Task: estimate the vdW-DF-C09 result for I at the S position (next to 6 Mg) in Cd4Mg2S3Se3 (P-3m1) (1 in 9).
Answer: average DOS within approximately ±0.4 eV of the Fermi level 0.054 states/eV per atom

Q: What does PBE give for Cd at the In position in B1 indium monoselenide (1 in 16)?
A: The average DOS within approximately ±0.4 eV of the Fermi level is 0.423 states/eV per atom.

Q: What does LDA give for NbW3S8 (Cm)?
A: The average DOS within approximately ±0.4 eV of the Fermi level is 0.304 states/eV per atom.

Task: estimate the PBE result for Ta at the Hf position in Hf2Zr3Al (R32) (1 in 8).
Answer: average DOS within approximately ±0.4 eV of the Fermi level 0.897 states/eV per atom

Q: What does r2SCAN give for a neutral Sb-site vacancy in geversite (platinum diantimonide) (24-atom cell)?
A: The average DOS within approximately ±0.4 eV of the Fermi level is 0.249 states/eV per atom.

Task: estimate the r2SCAN result for CoNiSi4 (R-3m).
Answer: average DOS within approximately ±0.4 eV of the Fermi level 0.186 states/eV per atom

Q: What does PBEsol give for LaAlRu (Imma) (under +2.25% of biaxial strain in the (001) plane (on the ordered crystal's own axes))?
A: The average DOS within approximately ±0.4 eV of the Fermi level is 0.698 states/eV per atom.

Q: What does PBEsol give for TaCrN2 (P-6)?
A: The average DOS within approximately ±0.4 eV of the Fermi level is 0.458 states/eV per atom, the DOS spin polarization near E_F is 55.67 % and the maximum atom-resolved spin moment is 1.371 μ_B.

Q: What does LDA give for ordered Zr0.4Ti0.6N (C2/m)?
A: The average DOS within approximately ±0.4 eV of the Fermi level is 0.407 states/eV per atom.

Q: What does LDA give for Al at the Si position (site 3 of 4) in ordered Hf0.5Ti0.5Si2 (Amm2) (25% Al)?
A: The average DOS within approximately ±0.4 eV of the Fermi level is 0.316 states/eV per atom.

Task: estimate the r²SCAN+rVV10 result for tetragonal lanthanum dicarbide (I4/mmm).
Answer: average DOS within approximately ±0.4 eV of the Fermi level 0.321 states/eV per atom

Task: estimate the r2SCAN result for Cl at the S position (site 1 of 3) in a sheet of NbMoS3Se (16.7% Cl) (remark: doubtful: the average over energy may be far from the value at the Fermi level itself, and can even change the other way).
Answer: average DOS within approximately ±0.4 eV of the Fermi level 0.287 states/eV per atom

Q: What does AM05 give for Hf3NbTi4Si8 (Pmm2)?
A: The average DOS within approximately ±0.4 eV of the Fermi level is 0.574 states/eV per atom.

Q: What does LDA give for Ti at the Zr position in ZrV2 (I4_1/amd) (under -1.2% of biaxial strain in the (001) plane, 1 in 8)?
A: The average DOS within approximately ±0.4 eV of the Fermi level is 1.722 states/eV per atom.

Task: estimate the PBE+D3 result for GeSi2C2Sn (I-4m2).
Answer: average DOS within approximately ±0.4 eV of the Fermi level 0.121 states/eV per atom

Q: What does WC give for Mg4In8Sb3As (Cm) (remark: doubtful)?
A: The average DOS within approximately ±0.4 eV of the Fermi level is 0.334 states/eV per atom.

Task: estimate the revPBE result for Zn at the Ga position (site 1 of 3) in Ga3Sn (Cm) (1 in 24).
Answer: average DOS within approximately ±0.4 eV of the Fermi level 0.276 states/eV per atom

Q: What does r2SCAN give for Sb substituting for Ta in a sheet of TaSe2 (25% Sb) (remark: doubtful)?
A: The average DOS within approximately ±0.4 eV of the Fermi level is 0.377 states/eV per atom.

Q: What does r2SCAN give for Ti at the Sc position (8-fold site) in Sc5Si3 (P6_3/mcm) (10% Ti) (remark: doubtful: the average over energy may be far from the value at the Fermi level itself, and can even change the other way)?
A: The average DOS within approximately ±0.4 eV of the Fermi level is 0.672 states/eV per atom.

Q: What does PBEsol give for a neutral Ge-on-C antisite (site 2 of 2) in ordered Si1.5Ge0.5C (P3m1) (24-atom cell)?
A: The average DOS within approximately ±0.4 eV of the Fermi level is 0.207 states/eV per atom.

Q: What does rev-vdW-DF2 give for Bi substituting for Te in 1T-TiTe2 (P-3m1) (under -1.6% of biaxial strain in the (0001) plane, 12.5% Bi)?
A: The average DOS within approximately ±0.4 eV of the Fermi level is 0.588 states/eV per atom.

Q: What does PBEsol give for Ce at the Ca position in CaB3C3 (R3m) (1 in 4)?
A: The average DOS within approximately ±0.4 eV of the Fermi level is 0.300 states/eV per atom.

Task: estimate the r2SCAN result for ordered Si0.5Ge0.1Sn0.4 (R3m).
Answer: average DOS within approximately ±0.4 eV of the Fermi level 0.033 states/eV per atom

Task: estimate the r²SCAN+D3(BJ) result for a neutral Hf-site vacancy in HfZrSe3Te (P3m1) (24-atom cell).
Answer: average DOS within approximately ±0.4 eV of the Fermi level 0.192 states/eV per atom